Calculated properties

- Cu2CdSiSe2S2 in Fmm2, holes: HSE06+SOC Seebeck coefficient at 900 K and a carrier concentration of 1e+18 cm⁻³ 789 μV/K, Seebeck coefficient at 900 K and a carrier concentration of 1e+19 cm⁻³ 591 μV/K, Seebeck coefficient at 900 K and a carrier concentration of 1e+20 cm⁻³ 395 μV/K, Seebeck coefficient at 900 K and a carrier concentration of 1e+21 cm⁻³ 209 μV/K
- ZnInGaO4 in R3m, K on In's site: DD-RSH-CAM (remark: further charges may be stable) photoluminescence linewidth at room temperature for recombination of a conduction-band electron with the defect in charge state 0 0.63 eV
- Co5 Ga1 Ti4 in No. 123: r2SCAN+SOC magnetocrystalline anisotropy coefficient 0.0026 MJ/m³, anisotropy energy E_ani 0.0004 meV per magnetic atom
- In4 Ir1 Rh2 in No. 166: r2SCAN V_zz(Ir) -1.26 ×10²¹ V/m², iridium electric field gradient (EFG) asymmetry parameter 0.00, magnitude of the Ir quadrupole coupling constant 24.8 MHz, highest ν_NQR(Ir) 12.4 MHz
- Cs3Hg2CdCl9 in P-3m1: r2SCAN+rVV10 V_zz(Hg) -0.20 ×10²¹ V/m², mercury electric field gradient (EFG) asymmetry parameter 0.00, magnitude of the Hg quadrupole coupling constant 1.88 MHz, highest ν_NQR(Hg) 0.938 MHz
- La4 P2 Sn1 in No. 63: r2SCAN+rVV10 total magnetic moment per atom 0.00 Bohr magnetons per atom
- RuxCo1−xSi (x = 0.5) in No. 198, randomly mixed alloy: r2SCAN mean absolute spin magnetic moment within Ru atomic spheres 0.13 μB, mean absolute spin magnetic moment within Co atomic spheres 0.85 μB
- Bi25 Ga1 O39 in No. 1, Bi on the Ga site: r2SCAN with HSE06 band edges (remark: further charges may be stable) configuration-coordinate crossing-point barrier for electron capture by the +1 charge state 0.37 eV